First-principles data

[HSE06 with spin–orbit coupling] Li2PdF6 (P42/mnm), holes (remark: The holes are so heavy that they may hop rather than move in bands, which the calculation assumes): S at carrier concentration 1e+18 cm⁻³ and T = 300 K = 779 uV/K, S at carrier concentration 1e+19 cm⁻³ and T = 300 K = 580 uV/K, S at carrier concentration 1e+20 cm⁻³ and T = 300 K = 382 uV/K, S at carrier concentration 1e+21 cm⁻³ and T = 300 K = 186 uV/K
[HSE06 with spin–orbit coupling] BaBi2Se4 (Cmcm), electron carriers: maximum power factor per unit relaxation time (PF/τ) for Seebeck magnitudes ≥ 100 μV/K at 600 K = 4.7 ×10¹⁰ W/(m K² s), maximum power factor per unit relaxation time (PF/τ) for Seebeck magnitudes ≥ 100 μV/K at 900 K = 10 ×10¹⁰ W/(m K² s)